Calculated properties

Calculations on Hf3N [P6_322] with r2SCAN yield a mass per unit volume of 13.13 g/cm³, a mean nearest-neighbour distance of 2.234 angstrom, a unit-cell parameter a of 5.563 angstrom, a c-axis length of 5.185 angstrom and a mean distance d_avg of the 2 nearest atoms from the Hf site of 2.234 angstrom.
With rVV10, we obtain for Sn3S3Se2Te [P3m1] a mass per unit volume of 5.271 g/cm³, a mean nearest-neighbour distance of 2.808 angstrom, a unit-cell parameter a of 3.783 angstrom, a c-axis length of 18.75 angstrom and a mean distance d_avg of the 6 nearest atoms from the Sn site of 2.888 angstrom.
With HSE06, we obtain for MgCd2ZnS4 [R3m] a mass per unit volume of 3.933 g/cm³, a mean nearest-neighbour distance of 2.447 angstrom, a unit-cell parameter a of 4.038 angstrom, a c-axis length of 39.73 angstrom and a mean distance d_avg of the 4 nearest atoms from the S site of 2.478 angstrom.
Calculations on Na2ZrBr6 [Fm-3m] with r2SCAN yield a mass per unit volume of 3.517 g/cm³, a mean nearest-neighbour distance of 2.866 angstrom, a unit-cell parameter a of 10.52 angstrom and a mean distance d_avg of the 12 nearest atoms from the Na site of 3.720 angstrom.
Calculations on Mg7ZnSi4 [P-43m] with r2SCAN yield a mass per unit volume of 2.337 g/cm³, a mean nearest-neighbour distance of 2.703 angstrom, a unit-cell parameter a of 6.276 angstrom and a mean distance d_avg of the 8 nearest atoms from the Si site of 2.718 angstrom.
With r2SCAN, we obtain for SrCa2AuN [P4/mmm] a mass per unit volume of 5.254 g/cm³, a mean nearest-neighbour distance of 2.635 angstrom, a unit-cell parameter a of 4.786 angstrom, a c-axis length of 5.227 angstrom and a mean distance d_avg of the 12 nearest atoms from the Au site of 3.490 angstrom.
With PBEsol, we obtain for Cd2SnPbPAs3 [P1] a mass per unit volume of 5.996 g/cm³, a mean nearest-neighbour distance of 2.582 angstrom, a unit-cell parameter a of 6.062 angstrom, a b-axis lattice constant of 6.101 angstrom, a c-axis length of 7.398 angstrom and a mean distance d_avg of the 4 nearest atoms from the As site of 2.651 angstrom.
Calculations on Pd3Sn [Pmmn] with r2SCAN yield a mass per unit volume of 11.36 g/cm³, a mean nearest-neighbour distance of 2.788 angstrom, a unit-cell parameter a of 4.626 angstrom, a b-axis lattice constant of 5.757 angstrom, a c-axis length of 4.807 angstrom and a mean distance d_avg of the 12 nearest atoms from the Pd site of 2.832 angstrom.